First-principles data

r²SCAN gives Cu5GeP in P4/mmm, No. 123 a formation energy from the elements of -0.02 eV/atom.
r²SCAN gives Co7Pd6 in R-3m a formation energy from the elements of -0.02 eV/atom.
MPB, on r2SCAN+rVV10 gives Pb3(BO3)2 in C2/m, No. 12 (gap: own) a minimum wavelength for anomalous GVD in a waveguide of 794 nm.
r²SCAN gives Y2GaAs in Cmcm, No. 63 a formation energy from the elements of -1.28 eV/atom.
r²SCAN gives W2Tc3Al in P4/mmm a density of 12.91 g/cm^3, an energy relative to competing phases of -39 meV/atom, an E_coh per atom of 6.66 eV/atom and a density of states at the Fermi level of 0.37 per eV per atom.
r2SCAN+rVV10 predicts that LiTmSiO4 in Pnma, No. 62 has a formation energy from the elements of -3.34 eV/atom.
r2SCAN+U predicts that Ba(VO)2(PO4)2 in P21/c has a density of 3.90 g/cm^3 and an energy relative to competing phases of 6 meV/atom.
r²SCAN gives Zr3O in P6_322, No. 182 a magnetic moment per atom of 0.00 Bohr magnetons per atom.